Calculated properties

| Compound | Space group | System | Method | Result |
|---|---|---|---|---|
| cubic AlCuRu | F-43m | (110) surface plane, 9.9 Å slab | DFT (LDA) | work function 3.91 eV |
| hexagonal ordered InGa0.5Al0.5O3 | P-6m2 | point defect O_{i}^0, supercell size: 30 atoms | HSE06@PBE | computed widest gap near the Fermi level 3.707 eV; computed gap between filled and empty levels 3.707 eV |
| vacancy-ordered double perovskite PtCs2Br6 | - | (110) surface plane, 15.0 Å slab | DFT-PBEsol | mean distance to the nearest neighbour 2.740 Å; distance between the film's outermost nuclei 14.62 Å; shortest distance between two atoms 2.463 Å |
| FeNi | - | (110)-oriented film, thickness ≈ 9 Å, indexed as {100} in the underlying cubic cell, Mn substituted for the outermost Fe | DFT (LDA) | density of states within about 0.2 eV of the Fermi level 1.020 states/eV per atom; spin polarisation near the Fermi level -12.35 %; largest spin moment on one atom 3.705 μB |